{"formula": "Mo(110), with half a layer of O in threefold hollows (2×1)", "case": "C atom (bonded to O and W; one of 5 alike) of intact adsorbed W(CO)6, coverage 0.89 per nm²", "xc": "RPBE ΔSCF on r²SCAN+rVV10 geometries", "remark": "its lab check passed, but had no case like this; at best metastable, as a reacted form is lower; a charge-transfer final state, so the main line may lie higher", "core-level C 1s binding energy (from the Fermi level, calibrated to one measured line) [eV]": 285.67}